Ru substituting for Al at the Σ5 (210)[001] symmetric tilt grain boundary in CsCl-type NiAl, one solute atom per 0.73 nm²
functional: DFT-PBEsol
remark: not checked against measurements
minimum segregation energy over all sites, relative to a substitutional site in bulk NiAl (negative if bound): -1.08 eV